Computed values

C4H7LiO2 [P21/c]; r2SCAN+rVV10; bulk modulus: 13 GPa
Ba2ZnSi [Amm2]; r²SCAN; mean Bader atomic volume of barium: 33.4 Å³; mean Bader atomic volume of zinc: 31.0 Å³; mean Bader atomic volume of silicon: 37.7 Å³
Zr8Co2Zn [C2/m]; r²SCAN; magnetic moment per atom: 0.00 μB/atom
KMnRhCl6 [P312]; r2SCAN+U+rVV10; formation energy relative to the convex hull: 31 meV/atom; ρ_calc: 2.89 g/cm3